Calculated properties

single Co adatom on Ge-substituted Cu(111) (Ge in 1/4 of the top layer)
functional: transition-state theory on RPBE with r2SCAN+rVV10's prefactor
remark: not checked against measurements; the added element's arrangement is assumed; the prefactor is assumed, and may be tenfold off
exchange rate per path with a surface atom at 25 °C: 3.1e+06 s⁻¹
exchange rate per path with a surface atom at 100 °C: 4.6e+07 s⁻¹
exchange rate per path with a surface atom at 250 °C: 1e+09 s⁻¹
exchange rate per path with a surface atom at 400 °C: 5.5e+09 s⁻¹

gaseous InMe2(OAc), name: (acetato)dimethylindium
functional: binary-encounter-Bethe (BEB) theory on G0W0 levels//ωB97X-D3(BJ)
remark: not checked against measurements
ionization rate constant Kiz for Maxwellian electrons at Te = 2 eV: 3.5e-16 m³/s
ionization rate constant Kiz for Maxwellian electrons at Te = 3 eV: 3.1e-15 m³/s
ionization rate constant Kiz for Maxwellian electrons at Te = 5 eV: 2.2e-14 m³/s
ionization rate constant Kiz for Maxwellian electrons at Te = 10 eV: 1.2e-13 m³/s